First-principles data

monoclinic C5H11NNiO7S in P21 / r²SCAN+rVV10 / mean Bader basin volume V_Bader of N 10.1 Å3 / mean Bader basin volume V_Bader of H 3.4 Å3 / mean Bader basin volume V_Bader of Ni 8.9 Å3 / mean Bader basin volume V_Bader of C 6.4 Å3 / mean Bader basin volume V_Bader of O 16.3 Å3 / mean Bader basin volume V_Bader of S 26.7 Å3
orthorhombic ZrNi2Si in Cmcm / r2SCAN / mean Bader basin volume V_Bader of Ni 14.0 Å3 / mean Bader basin volume V_Bader of Zr 13.2 Å3 / mean Bader basin volume V_Bader of Si 13.4 Å3